Calculated properties

Compound	Symmetry	Case	Functional	Remark	Result
gas-phase dissociative electron attachment e⁻ + Hf(OMe)4(AsH3) → Hf(OMe)3(AsH3)⁻ (rearranged) + OCH3	-	-	r2SCAN-D4//ωB97X-D3(BJ)	not checked against measurements	thermodynamic threshold energy at 0 K 4.15 eV
gas-phase dissociative ionization e⁻ + NiCl2(NCMe) → NiCl2 + MeCN⁺ + 2 e⁻	-	NCMe: acetonitrile	PBE0-D3(BJ)//ωB97X-D3(BJ)	not checked against measurements	thermodynamic threshold energy at 0 K 12.72 eV
4H-CSi	-	Ta(i), net magnetization 0 μB (q = +1), 1 μB (q = 0)	r2SCAN	a lower electronic state was found; such barriers missed their lab check, and real ones can be far lower	Eb (Marcus), electron capture, q = +1 0.01 eV; activation barrier for capture of a hole at charge 0, Marcus model 1.08 eV
dissociation of adsorbed Ru(C2H5) into Ru* and C2H5* on Ru(10-15)	-	-	harmonic transition-state theory on optB88-vdW//rev-vdW-DF2	the same calculation in rev-vdW-DF2 missed its lab check on barriers	log10 of the forward rate constant in s⁻¹ at 200 °C 8.9; log10 of the forward rate constant in s⁻¹ at 300 °C 9.7; log10 of the forward rate constant in s⁻¹ at 400 °C 10.2; log10 of the site-normalized backward rate constant in s⁻¹ at unit coverages, 300 °C 10.0
alpha-quartz O2Si	-	Pd(Si), spin magnetic moments of 2 and 1 μB in charge states 0 and -1, respectively, metastable in charge state -1	HISS	the spin is unsure; a lower state was found; this method missed its lab check	acceptor ionization energy (0/-1) 3.28 eV; (0/-1) charge transition level below the CBM 5.69 eV
interstitial O in a-InGaZnO4 at a reduced density of 5.24 g/cm³	-	at a site where it rests at charge 0 as a peroxide ion, with O bonded to Ga at 1.99 Å, In at 2.21 Å, and O bonded to Zn at 2.07 Å, In at 2.25 Å, Zn at 2.29 Å, Fermi level at the conduction band minimum, against ½O2	DD-PBE0	a learned potential made the glass; not checked against measurements, and a related check on crystals missed; a single hole may be bound too weakly; one site in one model; a lower form of another sort isn't counted	charged-state formation energy (q = -1) -0.04 eV
2H-MoTe2	P6_3/mmc	C(i), chemical potentials referenced to the elemental phases	HSE06	a lower state may be missing; not checked against measurements	energy of defect formation with the Fermi level at the gap centre 2.71 eV; stable charge state q at midgap EF 0.00 e; formation energy (charge +2, Fermi level at VBM) 2.32 eV; formation energy (charge +1, Fermi level at VBM) 2.48 eV; formation energy (charge 0, Fermi level at VBM) 2.71 eV
amorphous SiO2 with one OH group to six Si (modelled as Si36O75H6)	-	reaction Si-OH + HF → Si-F + H2O of one molecule with one Si-OH bond, at one 1.61 Å bond picked as typical, with the attacked Si bonded to 4 O, and the leaving O to 1 H and 1 Si at an angle of 124° to the bond	r2SCAN+rVV10	the glass is a bond-switching model	ZPE correction to the energy of the unreacted molecule next to the bond (relative to the free gas and bare glass) 0.08 eV; ZPE of products minus ZPE of reactants (free gas and empty glass as reactants, by-product removed to the gas phase) 0.01 eV